When the band of the O-H stretch of weakly hydrogen-bonded OH bonded to Si (one mode per cell) at the reacting site before the step O-HfCl3* + H2 → O-HfHCl2* + HCl (earlier: HfCl4 binds at O-H and loses Cl as HCl) on α-cristobalite SiO₂(101) surface with 4.9 single silanol groups per nm² (1.6 nm² supercell) is calculated with GGA-PBEsol (remark: not checked against measurements; rough, from few k-points), the infrared band strength per cell, summed over the two in-plane axes is 220 km/mol. We ran RPBE + harmonic transition-state theory on rescaled r2SCAN geometries and vibrations on diffusion of interstitial B in tetragonal niobium trialuminide [I4/mmm] (direction of maximum diffusivity, only weakly anisotropic) (remark: not checked against measurements) and found that its log10 diffusivity (m²/s, T = 100 °C) is -34.8, its log10 diffusivity (m²/s, T = 400 °C) is -21.7, its log10 diffusivity (m²/s, T = 800 °C) is -15.5, its Arrhenius activation energy Ea of diffusion at 400 °C is 2.24 eV and its common logarithm of the diffusion frequency factor D₀ in m²/s at 400 °C is -4.9. We ran PBEsol on HSE06 geometries on the vacancy-In pair (Vac_Ga–In_Ga) in gallium(III) nitride (charge state 0, total spin 3/2, point group approx. Cs) and found that its summed spin population Σρ(Ga) is 0.02 electrons, its summed spin population Σρ(In) is 0.00 electrons and its summed spin population Σρ(N) is 2.98 electrons. We ran rev-vdW-DF2 on the Rh_Si defect 3.0 Å beneath the Co/Si-terminated (100) surface of CoSi (remark: this method missed its lab check on pure metals; the clean slab may be magnetic) and found that its formation energy of substitutional Rh on the Si site (referenced to the elemental solids) is 2.09 eV. When a (110) SrZrO₃/BaZrO₃ perovskite SL (alternating layers 1 and 1 cation planes thick, unstressed, P42/nmc structure, pseudocubic setting with a ≤ b) is calculated with PBEsol on r2SCAN+rVV10 geometries (remark: this method missed its lab check), the electronic contribution to the permittivity along a is 4.81, the high-frequency dielectric constant along b is 4.81 and the optical permittivity ε∞ along c is 4.83. When the gas-phase ligand exchange Nb(N(CH3)2)5 + SiH2Cl2 → Nb(N(CH3)2)4Cl + SiH2ClN(CH3)2 is calculated with transition-state theory with Eckart tunneling on r2SCAN-D4//ωB97X-D3(BJ) (remark: not checked against measurements), the log₁₀ of the second-order rate constant (cm³ molecule⁻¹ s⁻¹) in the infinite-pressure limit at 100 °C is -21.1, the log₁₀ of the second-order rate constant (cm³ molecule⁻¹ s⁻¹) in the infinite-pressure limit at 200 °C is -20.3, the log₁₀ of the second-order rate constant (cm³ molecule⁻¹ s⁻¹) in the infinite-pressure limit at 300 °C is -19.7 and the log₁₀ of the second-order rate constant (cm³ molecule⁻¹ s⁻¹) in the infinite-pressure limit at 400 °C is -19.2. We ran r2SCAN+rVV10//rev-vdW-DF2 on MoCl₅* dissociation to MoCl₄* + Cl* on NH/Mo(321) with 10.8 NH species/nm² (1.11 nm² surface supercell) (remark: the same calculation in rev-vdW-DF2 missed its lab check on clean surfaces' barriers; the layer rearranges into a higher form than its reference, and a lower one may exist; the saddle has no imaginary mode on a rigid slab) and found that its forward barrier Ea,fwd, referenced to the adsorbed reactant is 0.17 eV. When an antiparallel two-layer stack whose upper MgCl₂ layer glides over the lower PtS₂ layer from AbC AcB to AbC BaC stacking order (stacking sequence read from the bottom up, capital letters denote anions, lattice-matched by strain) is calculated with rev-vdW-DF2 (remark: not checked against measurements; this method probably binds layers somewhat too strongly), the interlayer binding energy in AbC AcB stacking is 14.48 meV Å⁻², the sliding energy barrier from AbC AcB stacking is 12.78 meV per unit cell, the sliding barrier per area out of AbC AcB stacking is 1.155 meV Å⁻² and the sliding energy barrier from AbC BaC stacking is 11.08 meV per unit cell. We ran r²SCAN on a freestanding 3.03-nm-thick (111)-oriented thin film of cubic OsAl [Pm3̄m] (35 atomic planes, top and bottom surfaces terminated by aluminum) (remark: this method missed its lab check on elements' work functions) and found that its WF is 4.82 eV. When the etch step F(g) → F (on the site's own Ge), with none of the surface's bonds parted (the first reaction of F• near the Ge-Ge back bond of (*Ge)2GeF2; once the site has reacted with 1 F2) on Ge(111) capped by a monolayer of F, one on each topmost Ge (surface unit cell of 1.25 nm²) is calculated with rev-vdW-DF2//r2SCAN+rVV10 (remark: not checked against measurements; an adsorbed atom starts beneath the surface; its electronic state is in doubt), the ΔE_rxn (separated reactants → product) is -3.38 eV. When the reaction IrO(chd)* → Ir(chd)* + O* on Ir(100) (chd: 1,3-cyclohexadiene) is calculated with rev-vdW-DF2 (remark: this method missed its lab check), the forward barrier Ea,fwd, referenced to the adsorbed reactant is 0.60 eV. When an Au substitutional on Ir in orthorhombic iridium monosilicide [Pnma] (rich limits from the elemental reference phases or the onset of spontaneous vacancy formation, neglecting secondary compound phases) is calculated with optB86b-vdW on r2SCAN geometries (remark: not checked against measurements), the defect formation energy of dissolved Au, Ir-rich chemical potentials, bulk Au reference is 0.94 eV and the defect formation energy of dissolved Au, Si-rich chemical potentials, bulk Au reference is -0.35 eV. We ran r2SCAN on HSE06 geometries on an Y substitutional on Sn in tetragonal rutile stannic oxide (charge 0, spin 1/2, about Cs symmetry, nucleus: O with 3 Sn at 2.06 to 2.10 Å, 2.84 Å from the atom with the most spin, mean of 2 alike) (remark: in a test radical the isotropic part was over 25% off the all-electron value) and found that its isotropic hyperfine parameter a for ¹⁷O is -4.21 MHz and its electron–nuclear dipolar coupling constant T for ¹⁷O (A∥ = A_iso + 2T) is -6.98 MHz. When the sublimation Ga2(C6H15OSi)4H2(s) → Ga2(C6H15OSi)4H2(g) (C6H15OSi has SMILES CC(C)(C)[Si](C)(C)[O-]) (molecular crystal, space group Pbcn, 4 formula units per primitive cell, hypothetical packing copied from the Al analogue) is calculated with r2SCAN-D4//rev-vdW-DF2 (remark: the same calculation in rev-vdW-DF2 missed its lab check on differences between like compounds), the ΔE_sub (static, no vibrations) is 138.3 kJ/mol, the heat of sublimation at 298 K (approximated as static energy − 2RT) is 133.4 kJ/mol and the D4 dispersion contribution to the static sublimation energy is 107.5 kJ/mol. We ran ωB97M-V/SMD//B3LYP-D4 on the transition state in the aqueous cleavage of the Ti-N bond of Ti(NH2)3-NHTi(NH2)3 (a cluster model of a nitrogen-rich nitride of Ti) by OH⁻ (3 further explicit waters, etchant at 1 mol/L, hydrolysis; at this point: Ti-N breaks) and found that its Wiberg bond index of the Ti–N bond to the leaving group is 0.07. We ran B2GP-PLYP-D3(BJ)//ωB97X-D3(BJ) on gaseous CrCp(OH) (name: (cyclopentadienyl)(hydroxo)chromium) (remark: not checked against measurements) and found that its vertical IP is 6.84 eV, its IE_ad is 6.39 eV, its adiabatic EA is 0.58 eV and its anion VDE is 1.19 eV.